[r²SCAN] an O vacancy holding one H in amorphous In-Sn-Zn oxide (In:Sn:Zn = 3:1:2), charge +1, with H bonded to Zn at 1.72 Å, In at 2.04 Å, and 2.63 Å from the nearest O (remark: a learned potential made the glass; this method's wavenumbers just missed their lab check): highest H vibrational frequency in the harmonic approximation = 1202 1/cm, Bader charge of H = -0.48 e
[rev-vdW-DF2] CH3CHO on W(110) (remark: this method missed its lab check): E_ads (negative if bound) = -2.22 eV, formation energy E_f with respect to gaseous CH4, H2O and H2 = 0.33 eV
[optB88-vdW//rev-vdW-DF2] SiCl(CH3)3 on Ni(111) (remark: the same calculation in rev-vdW-DF2 missed its lab check on binding energies): adsorption free energy in the harmonic approximation at 200 °C and 10 Pa = 0.49 eV, adsorption free energy in the harmonic approximation at 300 °C and 10 Pa = 0.73 eV, adsorption free energy in the harmonic approximation at 400 °C and 10 Pa = 0.96 eV
[ωB97X-D3(BJ)] addition channel of the gas-phase WO2Cl2 + SiH4 reaction leading to WO(SiH3)(OH)Cl2: Hirshfeld charge at the W center of the product = 0.64 e
[LAK on r2SCAN geometries] amorphous In-Ga-Zn-O (In:Ga:Zn = 10:1:1), O atom (bonded to 4 In at 2.05 to 2.30 Å), pristine, quenched model 4 (remark: such values missed their lab check; a learned potential made the glass): ¹⁷O quadrupole coupling constant (C_Q) = 1.72 MHz
[r2SCAN with semicore states] amorphous In-Ga-Zn-O (In:Ga:Zn = 5:1:6), In atom (bonded to 5 O at 2.05 to 2.25 Å), pristine, quenched model 2 (remark: such values missed their lab check, which had only other elements; a learned potential made the glass): ¹¹⁵In quadrupole coupling C_Q (eQV_zz/h) = 178 MHz
[rev-vdW-DF2] the reaction BF2* → BF* + F* on Mo(321) precovered with 23.4 B per nm², 1.11 nm² cell (remark: the layer has a lower arrangement that the search missed; the barrier may be too high, as the path starts above the reactants' lowest state; the surface itself rearranges; the layer rearranges into a lower form than its reference): B-F bond length in the transition state (breaking bond) = 2.08 Å, absolute value of the transition-state imaginary frequency, frozen slab = 239 1/cm, net QTAIM charge on the adsorbate in the transition state = -0.53 e, zero-point vibrational energy correction to the forward reaction barrier = -0.05 eV
[RPBE//r2SCAN+rVV10] Ge(110) surface covered with adsorbed hydrogen, reaction H* + H* → H2(g) (recombinative desorption) at two top atoms that surface each other across a trough (Ge-H and Ge-H), surface cell area 1.36 nm² (remark: r2SCAN+rVV10 missed its lab check on barriers): activation energy Ea = 1.50 eV, reverse activation barrier measured from the adsorbed final state = 0.23 eV
[ωB97M-V//PBE0-D3(BJ)] gas-phase reaction As(OEt)3 → AsH(OEt)2 + MeCHO (remark: not checked against measurements): enthalpy of activation at 298 K (one step) = 210.6 kJ mol⁻¹, single-step Gibbs free energy barrier at 298 K and 1 bar = 216 kJ mol⁻¹, single-step Gibbs free energy barrier at 500 K and 1 bar = 219 kJ mol⁻¹, single-step Gibbs free energy barrier at 700 K and 1 bar = 221 kJ mol⁻¹
[r2SCAN+rVV10//rev-vdW-DF2] O-precovered Ru(0001) (9.8 O per nm²) with adsorbed CH2C(C)CHC, 1.02 nm² surface supercell (remark: the same calculation in rev-vdW-DF2 missed its lab check on clean surfaces; the layer rearranges into a higher form than its reference, and a lower one may exist): E_form using CH4 gas and H2 gas as references = 6.78 eV, weakening of adsorption relative to the clean surface (positive if weaker) = 1.99 eV
[optB88-vdW//r2SCAN+rVV10] wurtzite CoO(0001) with 5.7 bridging OH per nm² (a model of cobalt's native oxide), reaction [C6H6N]* + Ru(EtCp)2 → EtCp* + [C6H6N]Ru(EtCp) (Ru(EtCp)2 = bis(ethylcyclopentadienyl)ruthenium) at a full inhibitor layer of aniline (bound by aniline + OH* → C6H6N* + H2O; 3.6 per nm²), less one molecule per cell,, 1.40 nm² cell (remark: not checked against measurements; this method nearly closes the oxide's gap): overall energy change of reaction from isolated reactants to isolated products = 2.79 eV
[RPBE//r2SCAN+rVV10] Si(001)-(2×1):Cl, neutral S atom on Si's site, surface cell area 2.36 nm² (remark: r2SCAN+rVV10 missed its lab check; includes a rearrangement of the surface): segregation energy from the ninth to the third atomic layer (under a dimer row), negative if favourable = -0.17 eV
[r2SCAN+rVV10] bare NiSi(010), in the setting Pnma, whose b is the shortest axis, surface Ni atom (bonded to 4 Si, and to Cl of the adsorbate; 0.2 Å above the adsorbate-free surface's top heavy atom; one of 2 alike) beside intact adsorbed SiH2Cl2, coverage 0.89 per nm² (remark: the thin slab distorts; the surface is metastable, as it has a lower form; at best metastable, as a reacted form is lower): min. Ni-Si bond distance = 2.24 Å, distance from Ni to its farthest bonded Si neighbor = 2.37 Å, Ni–Cl(ads) bond length = 2.33 Å
[r²SCAN] GaAs:S (F-43m, [S] = 1.4×10²¹ cm⁻³, 6.25% of the As sublattice), neutral dopants arranged periodically, fixed undoped r2SCAN cell, without spin-orbit interaction (remark: not checked against measurements): Fermi energy measured from the bottom of the conduction band for rigid filling of the undoped host bands with as many electrons = 0.879 eV, N(EF) of the undoped host with rigid bands filled to the same electron concentration = 7.6e+21 per eV per cm³
[r2SCAN on r2SCAN+rVV10 geometries] (0001)-oriented β-Si3N4 with surface concentrations of 6.0 × 10¹⁴ OH/cm² and 6.0 × 10¹⁴ NH/cm², Hf atom (in Cl3Hf; bonded to 3 Cl, and to O of the surface) of the adsorbed product of the step O-H* + HfCl4 → O-HfCl3* + HCl, surface coverage 0.67 nm⁻² (remark: the surface is metastable, as it has a lower form; the product may have lower forms; less sure, as electrons probably drifted into a level that the hole pulls down): Bader charge of Hf with the core hole (hole charge included) = 2.43 e, Bader electron gain ΔN of the adsorbate in response to core ionization (overestimates the transferred charge) = 0.29
[LDA] ZrO2:Ti (Pca2₁, Ti on 6.25% of cation sites), (001) epitaxial film, -2% biaxial strain, alloy modeled by one Zr30Ti2O64 SQS, polarization reversal of 32 formula units along the lowest path found without constraints (remark: not checked against measurements; the path passes a structure below both polar states): barrier height for polarization switching = 27.2 meV per formula unit